Computed values

Compound; Space group; Method; Result; experimental value
tistarite (Ti2O3); -; r2SCAN; "density 4.63 g cm⁻³; atomisation energy per atom 6.74 eV atom⁻¹; DOS at EF 0.215 per eV per atom"; density = 4.6 g/cm³ (hexagonal, theoretical density), cohesive energy = 6.7 eV per atom (heat of atomization of crystalline solid)
PtTa11Si24; #5; r2SCAN; "shear modulus 137 GPa; Young's modulus E 331 GPa"; -
Sc3SeS2; #71; r2SCAN; "specific surface energy of the easiest face in its most favourable termination 0.50 J/m2; work function ϕ of the energetically favoured termination of the easiest-to-form crystal face 2.85 eV"; -
VCo2B4; Immm; r2SCAN; "shear modulus 212 GPa; Young's modulus E 519 GPa"; -